[r2SCAN+rVV10] tetragonal (P42/nmc) ZrO2 with Sc on 6.25% of the cation sites and W on 3.12% of the cation sites, stress-free, one quasi-random Zr29Sc2WO64 cell: volume per cation = 33.49 Å^3
[r2SCAN+rVV10 on rev-vdW-DF2 geometries] unfunctionalized MgO(100), ordered monolayer of the amine C4H11N (R-NH2 → RNH2*, R = butyl), surface density 3.79 molecules per nm², 1 in each cell (remark: not checked against measurements): grafting energy per molecule from the vapour onto the ungrafted surface (favourable when negative) = -0.93 eV
[r2SCAN+rVV10] freestanding (011)-oriented HfO₂ thin film 8 cation layers thick, cut from the ferroelectric orthorhombic Pca2_1 phase, polar axis ∥ c, 1×2 cell (74 Å²), OH⁻ adsorption on the (+) face and H⁺ adsorption on the (−) face, 1 each per cell (remark: not checked against measurements): projection of the mid-slab polar displacement onto its bulk direction, normalized by the bulk magnitude = 60 %, size of the in-plane polar shift between the cation and anion sublattices in the middle of the film = 0.110 Å
[LAK on r2SCAN geometries] crystalline Si₃Ge (P-4m2) with 3.8×10²⁰ cm⁻³ of B impurities at 1.04% Si-site occupancy, ordered alloy, neutral dopants repeated periodically, site with 4 Si neighbors, r2SCAN lattice constants of the undoped host, site symmetry -42m, SOC neglected (remark: the same calculation in HSE06 missed its lab check; another form is close in energy, and other methods may prefer it): calculated dopant-induced band-gap change ΔE_g between host-derived band edges = -0.030 eV
[r2SCAN] monoclinic gallium sesquioxide, germanium at the gallium position complexed with zinc at the gallium position (Ge_Ga–Zn_Ga), Ga site (4 × O, 1.84–1.87 Å), q = 0 (remark: such values missed their lab check, which had only other elements): ΔE_B(Ga 2p) w.r.t. perfect bulk (initial-state approx., 1 atom, 3.6 Å from defect center) = -0.08 eV, ΔE_B(Ga 2p) w.r.t. perfect bulk (initial-state approx., 1 atom, 4.2 Å from defect center) = -0.17 eV, ΔE_B(Ga 2p) w.r.t. perfect bulk (initial-state approx., 1 atom, 4.5 Å from defect center) = -0.26 eV, ΔE_B(Ga 2p) w.r.t. perfect bulk (initial-state approx., 1 atom, 4.6 Å from defect center) = 0.24 eV
[r2SCAN+rVV10] hydroxylated m-ZrO₂(1̄11) (4.5 bridging OH nm⁻²), reaction O-H* + O-Zr(NEt2)3* → (O)2Zr(NEt2)2* + HNEt2 (later ligand exchange; following O-H* + Zr(NEt2)4 → O-Zr(NEt2)3* + HNEt2; the grafted Zr is bonded to two O of the surface), calculated in a cell of 1.33 square nanometers (remark: not checked against measurements): ΔE (reaction, separated products, best site found) = 0.72 eV, E_adsorbed products − E_reactants, before desorption = 0.73 eV
[collision-limit rate theory on ωB97M-V//ωB97X-D3(BJ)] gas-phase protolysis Ni(tmeda)Cl2 + CH3CH(CH3)OH → Ni(CH3CH(CH3)O)(tmeda)Cl + HCl, tmeda: tetramethylethylenediamine (remark: this method missed its lab check on rates; no saddle was found, and the real rate may be far lower): upper bound on log10(k_∞/cm³ molecule⁻¹ s⁻¹) at 100 °C = -24.8, upper bound on log10(k_∞/cm³ molecule⁻¹ s⁻¹) at 200 °C = -22.0, upper bound on log10(k_∞/cm³ molecule⁻¹ s⁻¹) at 300 °C = -20.2, upper bound on log10(k_∞/cm³ molecule⁻¹ s⁻¹) at 400 °C = -18.9
[HSE06-D3(BJ)//r2SCAN+rVV10] hydrogen-terminated AlN(0001) surface, reaction Ga(C2H5)3(g) + H* → Ga(C2H5)2* + C2H6(g) (exchange with a surface group; the molecule's C atom bonds to the surface group's H atom, and the rest of the molecule stays on the surface) at a surface Al atom, θ_H = 0.75 ML, cell area 1.00 nm² (remark: not checked against measurements; a higher saddle may lie on the way; a lower path may exist; the saddle covers only a later part of the step): reaction barrier starting from an intermediate, E_act = 2.16 eV, energy of the transition state above the separated reactants = -1.17 eV
[r2SCAN] interstitial W in amorphous HfO₂, for q = +3, averaged over cells with only the lowest-energy site of each counted (remark: a learned potential made the glass): Bader charge on the W atom = 1.98 e, total spin magnetic moment = 1 Bohr magnetons
[HSE06] tetragonal HfO₂:Si,Ti (P42/nmc, 6.25% Si and 6.25% Ti relative to all cations), σ = 0, single SQS configuration, Hf₂₈Si₂Ti₂O₆₄ (remark: not checked against measurements; the tetragonal cell is distorted, and is tetragonal only on average): minimum pseudocubic lattice parameter = 5.013 Å, intermediate edge length of the pseudocubic cell = 5.026 Å, largest of the three pseudocubic cell lengths = 5.258 Å
[r2SCAN] tantalum disilicide in #180, one H atom captured by the Ta monovacancy, hydrogen with 2 Si and 1 Ta in its coordination shell: lowest of the three local vibrational mode energies of H (host atoms fixed) = 90 meV, second-lowest of the three local vibrational mode energies of H (host atoms fixed) = 102 meV, energy of the highest of the three local vibrational modes of H in a frozen host lattice = 175 meV
[PBEsol on HSE06 geometries] rutile TiO2 in P42/mnm, Ru on Ti's site, charge -1, spin 1/2, about D2h symmetry, nucleus: Ti with 6 O at 1.94 to 2.01 Å, 3.57 Å from the atom with the most spin, mean of 4 alike: spin-up minus spin-down electron count in the atom's Voronoi cell = 0.014 electrons
[PBEsol] adsorbed Cu monomer on Al(111) stretched biaxially by 1.5% (remark: the same calculation in r2SCAN+rVV10 missed its lab check on metal adatoms): energy change on adsorbing an isolated atom on the surface (negative if bound) = -3.227 eV
[DD-PBE0 on HSE06 geometries] zinc-blende GaAs in F-43m, Ga on As's site next to Te on As's site, charge 0, spin 1/2, about Cs symmetry, nucleus: As with 4 Ga at 2.43 to 2.49 Å, 3.96 Å from the atom with the most spin, mean of 2 alike (remark: the isotropic part lacks core polarization): ⁷⁵As isotropic hyperfine coupling constant a_iso = 26.6 MHz, b(⁷⁵As) (anisotropic hf term, A∥ = a + 2b) = 10.2 MHz
[r2SCAN+rVV10//rev-vdW-DF2] CH3 adsorbed on Rh(111) precovered with 2.5 Me-amd per nm², 1.57 nm² cell, Me-amd: N,N'-dimethylacetamidinate (remark: the same calculation in rev-vdW-DF2 missed its lab check on clean surfaces; the slab's lower magnetic state isn't used; the clean surface's cell may differ in width): weakening of adsorption relative to the clean surface (positive if weaker) = 0.06 eV
[PBEsol] tin substituting for copper at the Σ5 (310)[001] symmetric tilt grain boundary in θ-CuAl₂, solute coverage of one atom per 0.91 nm² (remark: not checked against measurements): Rice-Wang ΔW_sep per solute, most favorable free-surface site on either side of the fracture (< 0 embrittling) = -2.13 eV
[optB88-vdW//rev-vdW-DF2] surface reaction Al(CH₃)₂Cl(ads) → Al(CH₃)₂(ads) + Cl(ads) on Al/Rh-terminated RhAl(110) initially covered with 11.9 F adatoms per nm², 1.01 nm² of surface per periodic cell (remark: the same calculation in rev-vdW-DF2 missed its lab check on clean surfaces' barriers; the surface itself rearranges; the layer rearranges into a higher form than its reference, and a lower one may exist; an adsorbed state may be short-lived; it may split as it lands; the layer has a lower arrangement that the search missed; may include a further rebuilding of the surface): energy barrier for the surface reaction from the adsorbed initial state = 0.01 eV
[HSE06] alpha-gallium mononitride, manganese at the gallium position complexed with scandium at the gallium position (Mn_Ga–Sc_Ga), charge 0, spin 2, about Cs symmetry, nucleus: Ga with 4 N at 1.94 to 1.95 Å, 3.13 Å from the atom with the most spin, mean of 2 alike (remark: the isotropic part lacks core polarization): ⁶⁹Ga principal hyperfine coupling constant (smallest in magnitude) = 12.9 MHz, intermediate-magnitude principal value of the ⁶⁹Ga hyperfine tensor = 13.8 MHz, gallium-69 hyperfine parameter along the principal axis of strongest coupling = 16.1 MHz
[HSE06] an O vacancy with added H near the interface of SiO2 on the polar faces of GaN, 1.4 Å into the amorphous SiO2 from interface 2, the N face, (000-1), of GaN against SiO2 (remark: one site in one model; the passivant doesn't stay bonded at the defect; not checked against measurements): binding energy of H referenced to interstitial H (3.9 Å into the amorphous SiO₂), Fermi energy at the CBM of GaN, positive = bound = -0.06 eV
[rev-vdW-DF2] SiH₃SiH₂ adsorbate on the NiSi(111) slab with mixed Ni–Si termination and a pre-existing Ni adlayer of 7.8 atoms/nm², 1.16 nm² of surface per periodic cell (remark: this method missed its lab check on clean surfaces; an adsorbate has partly split; an adsorbed state may be short-lived): ΔE_form (ref. SiH₄(g) and H₂(g)) = -2.75 eV, weakening of adsorption relative to the clean surface (positive if weaker) = -1.76 eV
[rev-vdW-DF2] transfer of one hydrogen atom from CH₄* to the surface, leaving CH₃*, on CoAl(110) (Al/Co-terminated, 4.4 preadsorbed AlCl/nm²), 0.91 nm² of surface per periodic cell: C–H distance in the transition state, breaking bond = 1.50 Å, absolute value of the transition-state imaginary frequency, frozen slab = 983 1/cm, Q_ads^TS (Bader, net) = -0.21 e, change in forward activation energy on including zero-point energy = -0.12 eV
[DD-PBE0 on HSE06 geometries] α-aluminum(III) oxide in #167, calcium at the aluminum position complexed with germanium at the aluminum position (Ca_Al–Ge_Al), charge +2, spin 1, about C1 symmetry, nucleus: Ca with 6 O at 2.07 to 2.35 Å, part of the defect, 4.13 Å from the atom with the most spin: quadrupole coupling constant e²qQ/h of ⁴³Ca = 4.36 MHz, spin-up minus spin-down electron count in the atom's Voronoi cell = 0.028 electrons
[r2SCAN] amorphous In-Ga-Zn oxide (In:Ga:Zn = 1:4:1), Ga atom (bonded to 4 O; 2.43 Å from the defect) at an O vacancy (charge 0; the missing O was bonded to 3 Ga; nearest metals Ga at 1.4 Å, Ga at 1.7 Å, Ga at 2.4 Å, Ga at 3.5 Å and In at 3.6 Å) (remark: such values missed their lab check; a learned potential made the glass): quadrupole interaction constant C_Q of the ⁷¹Ga nucleus = 26.3 MHz, η (EFG) = 0.47
[PW6B95-D3(BJ)//ωB97X-D3(BJ)] reaction of Ni(CH₂CHCH₂)₂ with HI to form Ni(CH₂CHCH₂)I and CH₃CHCH₂ in the gas phase (remark: the same calculation in ωB97M-V missed its lab check on activation energies): ΔH‡ (298 K, singlet path, vs. separated reactants) = 11.5 kJ/mol
[r2SCAN ΔSCF on r2SCAN+rVV10 geometries] bare W(110), C atom (bonded to 3 H and N; C-N 1.46 Å; one of 4 alike) of intact adsorbed Sn(NMe2)4, coverage 0.88 per nm² (remark: its lab check passed, but had no case like this; at best metastable, as a reacted form is lower): C 1s BE (vs. E_F, one-point calibration to experiment) = 285.21 eV
[harmonic transition-state theory on optB88-vdW//rev-vdW-DF2] elementary step HI* + Cl* ⟶ HCl* + I* on Cl-precovered Ir(111) at 7.8 Cl per nm², 1.03 nm² of surface per periodic cell (remark: the same calculation in rev-vdW-DF2 missed its lab check on clean surfaces' barriers; the layer rearranges into a higher form than its reference, and a lower one may exist; the barrier may be too high, as the path starts above the reactants' lowest state; the search may have missed a lower arrangement of the layer): log10 of the forward rate constant in site⁻¹ s⁻¹ at 200 °C and unit coverages = 0.9, log10 of the forward rate constant in site⁻¹ s⁻¹ at 300 °C and unit coverages = 2.8, log10 of the forward rate constant in site⁻¹ s⁻¹ at 400 °C and unit coverages = 4.2, log10 of the site-normalized backward rate constant in s⁻¹ at unit coverages, 300 °C = -4.6
[r2SCAN+rVV10] single Ga atom on freestanding 1T-PtSe₂ monolayer with two Se vacancies at nearest sites on opposite faces, where the atom settles on the sheet (remark: this method missed its lab check): distance from the sheet's mid-plane = 0.90 Å
[r2SCAN+rVV10] HfF4(100), ligand transfer F* + AlCl2(CH3) → Cl* + AlFCl(CH3), which hands Cl to a top Hf atom (originally bonded to 6 F), 1.52 nm² cell: product-state length of the new Cl-Hf bond = 2.30 Å
[rev-vdW-DF2] α-cristobalite SiO₂(101) surface with 4.9 single silanol groups per nm², band of the bend of OH bonded to Si (mixed with the Si-O stretch of OH bonded to Si; the higher in wavenumber of 2 such; 2 modes per cell) at the reacting site after the step Hf-O-H* + HfCl4 → Hf-O-HfCl3* + HCl (earlier: HfCl4 binds at O-H and loses Cl as HCl, then H2O replaces the grafted group's Cl with OH, releasing HCl (three times)), cell covering 1.6 square nanometres (remark: such values missed their lab check in r2SCAN+rVV10; the product may have lower forms): intensity-weighted mean harmonic frequency = 910 1/cm
[DD-PBE0 on HSE06 geometries] cubic diamond (carbon), substitutional gold atom (Au_C), charge -2, spin 1/2, about Cs symmetry, nucleus: C with 4 C at 1.52 to 1.55 Å, 5.35 Å from the atom with the most spin, mean of 2 alike: carbon-13 contact hyperfine coupling = 25.9 MHz, ¹³C anisotropic hyperfine parameter b (A∥ = a + 2b) = 1.91 MHz, spin-up minus spin-down electron count in the atom's Voronoi cell = 0.017 electrons
[HSE06 on r2SCAN geometries] amorphous indium gallium oxide with an atomic In:Ga ratio of 3:1, In atom (neighbours O at 2.01, 2.18, 2.19, 2.31 and 2.34 Å; H at 1.86 Å; nearest metal In at 3.12 Å; 1.86 Å from the defect) at an O vacancy holding one H (charge +1; as H on metal; the missing O was bonded to 3 In and 1 Ga; nearest metals In at 2.0 Å, In at 2.1 Å, Ga at 2.1 Å, In at 2.7 Å and Ga at 3.7 Å) (remark: such values missed their lab check, which had only other elements; a learned potential made the glass): ¹¹⁵In NMR quadrupolar coupling parameter C_Q = -290 MHz, η (EFG) = 0.67
[ωB97M-V/C-PCM//B3LYP-D4] hydrolysis of the Si–O bond in SiF₃-OTi(OH)₃ (titanium silicate cluster model) by water in aqueous solution, associative mechanism, in pure water, 3 extra water molecules treated explicitly (remark: this method missed its lab check; the change with temperature is unreliable; the vibrations don't confirm a saddle; the metal has fewer neighbors than in many solids, so may react far more easily than its film; the metal may hold too few waters; forms with a further bridge, which can be much lower, were left out): log10 of the pseudo-first-order Eyring rate constant per bond in s⁻¹ at 80 °C in pure water = 4.8, log10 of the pseudo-first-order Eyring rate constant per bond in s⁻¹ at 160 °C in pure water = 4.4